* (001)-oriented polar orthorhombic Hf₀.₅Zr₀.₅O₂ (space group Pca2_1) between short-circuited (110)-oriented molybdenum electrodes, 8 cation planes thick, ordered alloy, bcc Mo strained to fit the film, abrupt single-domain model, polarization counted from cubic fluorite, with La in place of all the outermost cations and 1/2 O removed for each outermost cation at its top interface, polarized toward the top interface, at the interface that the polarization points away from: r2SCAN+rVV10 (remark: not checked against measurements) density of atomic contacts across the interface between film-side Zr and electrode-side Mo 13.9 per nm², smallest interatomic separation between film-side Zr and electrode-side Mo 2.95 Å, average Zr(film)–Mo(electrode) contact distance 3.40 Å